Calculated properties

Crystal, Space group, Case, Functional, Remark, Work function [eV]
ordered W0.5Mo0.5, -, "thin film exposing the (001) face, about 9 Å thick ({110} on the underlying cubic axes)", PBE, -, 4.69
Cr1 Mo2 N4 W1, "P-3m1, No. 164", "(11-20) surface, 4.2 Å film", LDA, doubtful, 4.47